First-principles data

MgZnGe in P4/nmm, tetragonal / DFT (PBE) / formation enthalpy: -0.1 eV per atom
Ba$_{3}$Y$_{2}$UO$_{9}$ in P6$_{3}$/mmc, hexagonal, compare: mixture / DFT (PBE) / volume per atom (PBE): 17.42 Å³ per atom / formation energy (DFT-PBE): -3.156 eV per atom